product complex of the gas-phase protolysis Ir(CH2CHCHCH2)Cp + N2H4 → Ir(CH2CHCHCH2)(NH2NH) + CpH, singlet
functional: ωB97X-D3(BJ)
entropy change from the isolated reactants at 298 K and 1 bar: -182.5 J/(mol K)
Hirshfeld partial charge summed over the first reactant's atoms: -0.06 e

the product complex of the gas-phase ligand exchange RhF6 + Ga(CH3)3 → Rh(CH3)F5 + Ga(CH3)2F, quartet
functional: ωB97X-D3(BJ)
entropy change from the isolated reactants at 298 K and 1 bar: -110.2 J/(mol K)
F···Ga separation in the shorter of the additional bonds joining the reactants: 1.87 Å
F-Ga Mayer bond index for the shorter of the additional bonds between the reactant fragments: 0.58
fluorine–gallium interatomic distance (longer additional reactant–reactant bond): 2.07 Å
Mayer BO (F-Ga, longer additional reactant–reactant bond): 0.28
Hirshfeld partial charge summed over the first reactant's atoms: -0.64 e

the product complex of the gas-phase abstraction Sc(N(CH3)2)3 + O → Sc(CH3NCH2)(N(CH3)2)2 + OH, triplet
functional: ωB97X-D3(BJ)
entropy change from the isolated reactants at 298 K and 1 bar: -102.9 J/(mol K)
internuclear distance R(Sc–O) of the additional bond between the two reactant fragments: 1.90 Å
MBO of the extra Sc–O bond between the two reactants: 0.89
Hirshfeld partial charge summed over the first reactant's atoms: 0.45 e
Nα − Nβ on the first reactant fragment: 2.00

the reactant complex of the gas-phase abstraction Ir(EtCp)(CO)2 + NH2 → Ir(cyclo[C(CH2CH2)CHCHCHCH])(CO)2 + NH3, doublet
functional: ωB97X-D3(BJ)
entropy change from the isolated reactants at 298 K and 1 bar: -116.5 J/(mol K)
Hirshfeld partial charge summed over the first reactant's atoms: 0.03 e
Nα − Nβ on the first reactant fragment: 0.01

gas-phase pre-insertion complex of WBr5 and SiHCl leading to W(SiHBrCl)Br4, doublet
functional: ωB97X-D3(BJ)
entropy change from the isolated reactants at 298 K and 1 bar: -174.5 J/(mol K)
internuclear distance R(W–H) of the additional bond between the two reactant fragments: 1.83 Å
MBO of the extra W–H bond between the two reactants: 0.48
Hirshfeld partial charge summed over the first reactant's atoms: 0.02 e
Nα − Nβ on the first reactant fragment: 1.01

intermediate of the gas-phase ligand exchange MoO2(acac)2 + SiH3N(CH3)2 → MoO2(N(CH3)2)(acac) + SiH3OC(CH3)(CHC(CH3)(O)), singlet, with both the old and the new bonds; acac: acetylacetonate
functional: ωB97X-D3(BJ) (ωB97X-V for some structures)
entropy change from the isolated reactants at 298 K and 1 bar: -222.4 J/(mol K)

product complex of the gas-phase reaction Ru(dmpd)2 + SiH(NH2)3 → RuH(dmpd) + Si(NH2)3(CH(C(CH2)(CH3))2), singlet; second reactant: a molecular model of a hydride on nitride; surface modeled: silicon nitride; dmpd: 2,4-dimethylpentadienyl
functional: ωB97X-D3(BJ)
entropy change from the isolated reactants at 298 K and 1 bar: -195.6 J/(mol K)
internuclear distance R(Ru–N) of the additional bond between the two reactant fragments: 2.17 Å
MBO of the extra Ru–N bond between the two reactants: 0.40
Hirshfeld partial charge summed over the first reactant's atoms: -0.14 e

the reactant complex of the gas-phase ligand exchange NbH3Cp2 + AlH3 → NbH4Cp + AlH2Cp, singlet
functional: ωB97X-D3(BJ)
entropy change from the isolated reactants at 298 K and 1 bar: -148.7 J/(mol K)
internuclear distance R(Nb–Al) of the additional bond between the two reactant fragments: 3.23 Å
MBO of the extra Nb–Al bond between the two reactants: 0.30
internuclear distance R(H–Al) of the additional bond between the two reactant fragments: 1.77 Å
MBO of the extra H–Al bond between the two reactants: 0.31
Hirshfeld partial charge summed over the first reactant's atoms: 0.33 e

an intermediate of the gas-phase ligand exchange Rh(CH3)2Cl + Al(CH3)3 → Rh(CH3)3 + Al(CH3)2Cl, singlet, with both the old and the new bonds
functional: ωB97X-D3(BJ)
entropy change from the isolated reactants at 298 K and 1 bar: -202.8 J/(mol K)
internuclear distance R(Rh–Al) of the additional bond between the two reactant fragments: 2.43 Å
MBO of the extra Rh–Al bond between the two reactants: 0.38
internuclear distance R(Rh–C) of the additional bond between the two reactant fragments: 2.59 Å
MBO of the extra Rh–C bond between the two reactants: 0.18
Hirshfeld partial charge summed over the first reactant's atoms: -0.08 e

product complex for the gas-phase ligand-exchange reaction TaH2(CH3O)3 + SiH4 → TaH3(CH3O)2 + SiH3OCH3, singlet
functional: ωB97X-D3(BJ)
entropy change from the isolated reactants at 298 K and 1 bar: -146.2 J/(mol K)
Hirshfeld partial charge summed over the first reactant's atoms: -0.03 e

reactant complex of the gas-phase insertion Ni(tmeda)Cl2 + SiF2 → Ni(SiClF2)(tmeda)Cl, triplet; tmeda: tetramethylethylenediamine
functional: ωB97X-D3(BJ)
entropy change from the isolated reactants at 298 K and 1 bar: -184.0 J/(mol K)
internuclear distance R(N–Si) of the additional bond between the two reactant fragments: 1.96 Å
MBO of the extra N–Si bond between the two reactants: 0.67
Hirshfeld partial charge summed over the first reactant's atoms: 0.04 e
Nα − Nβ on the first reactant fragment: 1.87

intermediate in the gas-phase ligand-exchange reaction WO2Cl2 + In(CH3)3 → WO2(CH3)Cl + In(CH3)2Cl, singlet, whose only reacting bonds are the old W-Cl and the new W-C
functional: ωB97X-D3(BJ)
entropy change from the isolated reactants at 298 K and 1 bar: -194.0 J/(mol K)
internuclear distance R(O–In) of the additional bond between the two reactant fragments: 2.21 Å
MBO of the extra O–In bond between the two reactants: 0.36
Hirshfeld partial charge summed over the first reactant's atoms: -0.29 e

the reactant complex of the gas-phase protolysis Ti(CH3O)3Br + CH3OH → Ti(CH3O)4 + HBr, singlet
functional: ωB97X-D3(BJ)
entropy change from the isolated reactants at 298 K and 1 bar: -165.5 J/(mol K)
Hirshfeld partial charge summed over the first reactant's atoms: -0.20 e

intermediate along the gas-phase pathway MoOF4 + Si(OSiH3)3 → MoF4 + Si(O)(OSiH3)3, doublet, with both the old and the new bonds; second reactant: a molecular model of an E′ centre, which is a threefold Si with an unpaired electron; surface modeled: silica
functional: ωB97X-D3(BJ)
entropy change from the isolated reactants at 298 K and 1 bar: -190.3 J/(mol K)
Hirshfeld partial charge summed over the first reactant's atoms: -0.22 e
Nα − Nβ on the first reactant fragment: 1.00

the reactant complex of the gas-phase ligand exchange IrCl3 + Al(C2H5)3 → Ir(C2H5)Cl2 + Al(C2H5)2Cl, triplet
functional: ωB97X-D3(BJ)
entropy change from the isolated reactants at 298 K and 1 bar: -197.3 J/(mol K)
internuclear distance R(Ir–Al) of the additional bond between the two reactant fragments: 2.56 Å
MBO of the extra Ir–Al bond between the two reactants: 0.55
internuclear distance R(Ir–C) of the additional bond between the two reactant fragments: 2.59 Å
MBO of the extra Ir–C bond between the two reactants: 0.20
internuclear distance R(Ir–H) of the additional bond between the two reactant fragments: 1.86 Å

intermediate of the gas-phase reaction Mo(N(CH3)2)4 + cyclo[OSiH2OSiH2] → Mo(OSiH2OSiH2N(CH3)2)(N(CH3)2)3, singlet, with both the old and the new bonds; second reactant: a molecular model of a siloxane ring of two Si; surface modeled: silica
functional: ωB97X-D3(BJ) (ωB97X-V for some structures)
entropy change from the isolated reactants at 298 K and 1 bar: -194.3 J/(mol K)

pre-reactive complex for gas-phase ligand exchange between ZrH2Cl2 and SiH4 to form ZrH3Cl and SiH3Cl, singlet
functional: ωB97X-D3(BJ)
entropy change from the isolated reactants at 298 K and 1 bar: -143.6 J/(mol K)
internuclear distance R(Zr–Si) of the additional bond between the two reactant fragments: 2.82 Å
MBO of the extra Zr–Si bond between the two reactants: 0.43
internuclear distance R(Zr–H) of the additional bond between the two reactant fragments: 2.24 Å
MBO of the extra Zr–H bond between the two reactants: 0.16
Hirshfeld partial charge summed over the first reactant's atoms: -0.19 e

product complex for the gas-phase ligand-exchange reaction NbHCl4 + AlH3 → NbH2Cl3 + AlH2Cl, singlet
functional: ωB97X-D3(BJ)
entropy change from the isolated reactants at 298 K and 1 bar: -147.2 J/(mol K)
internuclear distance R(Nb–Al) of the additional bond between the two reactant fragments: 2.77 Å
MBO of the extra Nb–Al bond between the two reactants: 0.53
internuclear distance R(Nb–H) of the additional bond between the two reactant fragments: 1.85 Å
MBO of the extra Nb–H bond between the two reactants: 0.51
Hirshfeld partial charge summed over the first reactant's atoms: -0.06 e

the reactant complex of the gas-phase ligand exchange MoO(CH3)3Cl + Al(CH3)3 → MoO(CH3)4 + Al(CH3)2Cl, singlet
functional: ωB97X-D3(BJ)
entropy change from the isolated reactants at 298 K and 1 bar: -176.1 J/(mol K)
internuclear distance R(O–Al) of the additional bond between the two reactant fragments: 2.03 Å
MBO of the extra O–Al bond between the two reactants: 0.33
Hirshfeld partial charge summed over the first reactant's atoms: 0.27 e

reactant complex of the gas-phase addition MoO2Cl2 + SiH3N(CH3)2 → MoO(N(CH3)2)(SiH3O)Cl2, singlet
functional: ωB97X-D3(BJ)
entropy change from the isolated reactants at 298 K and 1 bar: -197.1 J/(mol K)
Hirshfeld partial charge summed over the first reactant's atoms: -0.20 e

the reactant complex of the gas-phase ligand exchange ReF6 + TiCl4 → ReClF5 + TiCl3F, doublet
functional: ωB97X-D3(BJ)
entropy change from the isolated reactants at 298 K and 1 bar: -119.6 J/(mol K)
Hirshfeld partial charge summed over the first reactant's atoms: 0.03 e
Nα − Nβ on the first reactant fragment: 1.00

encounter complex in the gas-phase protolytic reaction of Ru(OH)F4 with H2O yielding Ru(OH)2F3 and HF, quartet
functional: ωB97X-D3(BJ)
entropy change from the isolated reactants at 298 K and 1 bar: -150.0 J/(mol K)
Hirshfeld partial charge summed over the first reactant's atoms: -0.25 e
Nα − Nβ on the first reactant fragment: 2.99

the reactant complex of the gas-phase reaction MoO2(acac)2 + SiH(NH2)3 → MoH(O)(OSi(NH2)3)(acac)2, singlet; second reactant: a molecular model of a hydride on nitride; surface modeled: silicon nitride; acac: acetylacetonate
functional: ωB97X-D3(BJ)
entropy change from the isolated reactants at 298 K and 1 bar: -178.9 J/(mol K)
Hirshfeld partial charge summed over the first reactant's atoms: 0.06 e

initial complex formed by InCl3 and Si2Cl6 en route to In(SiCl3)Cl2 and SiCl4 via gas-phase silylation, singlet
functional: ωB97X-D3(BJ)
entropy change from the isolated reactants at 298 K and 1 bar: -156.5 J/(mol K)
internuclear distance R(In–Cl) of the additional bond between the two reactant fragments: 2.71 Å
MBO of the extra In–Cl bond between the two reactants: 0.28
Hirshfeld partial charge summed over the first reactant's atoms: -0.20 e

pre-reactive complex for gas-phase ligand exchange between InCl3 and Ga(CH3)3 to form In(CH3)Cl2 and Ga(CH3)2Cl, singlet
functional: ωB97X-D3(BJ)
entropy change from the isolated reactants at 298 K and 1 bar: -135.5 J/(mol K)
Hirshfeld partial charge summed over the first reactant's atoms: -0.24 e

intermediate in the gas-phase ligand-exchange reaction TaH2Br3 + AlH3 → TaH3Br2 + AlH2Br, singlet, with both the old and the new bonds
functional: ωB97X-D3(BJ)
entropy change from the isolated reactants at 298 K and 1 bar: -143.5 J/(mol K)
internuclear distance R(Ta–Al) of the additional bond between the two reactant fragments: 2.96 Å
MBO of the extra Ta–Al bond between the two reactants: 0.30
Hirshfeld partial charge summed over the first reactant's atoms: 0.08 e

the reactant complex of the gas-phase abstraction Ti(CH3CH(CH3)O)4 + H → Ti(CH3CH(CH2)O)(CH3CH(CH3)O)3 + H2, doublet
functional: ωB97X-D3(BJ)
entropy change from the isolated reactants at 298 K and 1 bar: -69.2 J/(mol K)
Hirshfeld partial charge summed over the first reactant's atoms: -0.04 e
Nα − Nβ on the first reactant fragment: 0.07

product complex of the gas-phase reaction Ru(cyclo[CHCHCHCHN])(EtCp) + Si(OH)3(Si(OH)3) → Ru(Si(OH)3)(EtCp) + Si(OH)3(cyclo[NCHCHCHCH]), singlet; second reactant: a molecular model of an oxygen vacancy, which is an Si-Si bond; surface modeled: silica
functional: ωB97X-D3(BJ)
entropy change from the isolated reactants at 298 K and 1 bar: -223.0 J/(mol K)
Hirshfeld partial charge summed over the first reactant's atoms: 0.13 e

product complex for the gas-phase ligand-exchange reaction InF3 + BCl3 → InClF2 + BCl2F, singlet
functional: ωB97X-D3(BJ)
entropy change from the isolated reactants at 298 K and 1 bar: -161.0 J/(mol K)
internuclear distance R(F–B) of the additional bond between the two reactant fragments: 1.50 Å
MBO of the extra F–B bond between the two reactants: 0.77
Hirshfeld partial charge summed over the first reactant's atoms: 0.25 e

intermediate in the gas-phase ligand-exchange reaction Hf(CH3)2Cl2 + Al(CH3)3 → Hf(CH3)3Cl + Al(CH3)2Cl, singlet, with both the old and the new bonds, off the path
functional: ωB97X-D3(BJ)
entropy change from the isolated reactants at 298 K and 1 bar: -186.5 J/(mol K)
internuclear distance R(Hf–Al) of the additional bond between the two reactant fragments: 2.82 Å
MBO of the extra Hf–Al bond between the two reactants: 0.16
internuclear distance R(Hf–C) of the additional bond between the two reactant fragments: 2.77 Å
MBO of the extra Hf–C bond between the two reactants: 0.23
Hirshfeld partial charge summed over the first reactant's atoms: -0.08 e

the product complex of the gas-phase protolysis MnCp2 + HCl → MnCpCl + CpH, sextet
functional: ωB97X-D3(BJ)
remark: a ground state's spin is unsure
entropy change from the isolated reactants at 298 K and 1 bar: -123.5 J/(mol K)

product complex for the gas-phase ligand-exchange reaction TaH2Cl3 + AlH3 → TaH3Cl2 + AlH2Cl, singlet
functional: ωB97X-D3(BJ)
entropy change from the isolated reactants at 298 K and 1 bar: -145.3 J/(mol K)
internuclear distance R(Ta–Al) of the additional bond between the two reactant fragments: 2.77 Å
MBO of the extra Ta–Al bond between the two reactants: 0.47
internuclear distance R(Ta–H) of the additional bond between the two reactant fragments: 1.89 Å
MBO of the extra Ta–H bond between the two reactants: 0.50
Hirshfeld partial charge summed over the first reactant's atoms: -0.07 e